Simulation summary

When the reaction Ru(CH2CHCHCH2)(PhEt)* → Ru(CH2CHCHCH2)* + PhEt* on Ru(10-15) precovered with 5.9 CO per nm² (1.69 nm² cell, PhEt: ethylbenzene) is calculated with RPBE//rev-vdW-DF2 (remark: any barrier to entering the layer is left out; the saddle is mainly another motion than the bond's breaking), the Ea,app (from the gas-phase reactant) is 0.13 eV.
We ran r²SCAN on a Zn atom (bonded to 4 O; 2.56 Å from the defect) at an O vacancy with one H 4.1 Å away (charge +1; as H on metal; the missing O was bonded to 2 Ga and 1 Zn; the metals nearest to the vacant site are Zn at 2.0 Å, Ga at 2.5 Å, Ga at 3.3 Å, In at 3.6 Å and In at 3.7 Å) in amorphous InGaZnO4 of low density (4.75 g/cm³) (remark: such values missed their lab check; a learned potential made the glass; includes a lasting rearrangement of the glass) and found that its ⁶⁷Zn NMR quadrupolar coupling parameter C_Q is 29.7 MHz and its EFG asymmetry parameter η is 0.73.
We ran PBE0-D3(BJ)//ωB97X-D3(BJ) on the gas-phase dissociation Hf(SiCl3)(NMe2)3 → Hf(NMe2)3 + SiCl3 (remark: not checked against measurements) and found that its bond dissociation energy at 0 K is 3.49 eV.
We ran PW6B95-D3(BJ)//ωB97X-D3(BJ) on the product complex for the gas-phase ligand-exchange reaction NiCl2 + Al(C2H5)3 → Ni(C2H5)Cl + Al(C2H5)2Cl (triplet) (remark: not checked against measurements) and found that its H_rel (298 K, separated reactants as zero) is -176.8 kJ mol⁻¹.